Compound; Case; Method; Remark; Result
Ga3Se2S; sheet; DFT (PBEsol); doubtful; hole mass (harmonic mean over directions) 3.075 m_e
scheelite-type AgReO4; (100) in-plane biaxial strain of +3.6%; HSE06@PBE; -; calculated band gap 3.8 eV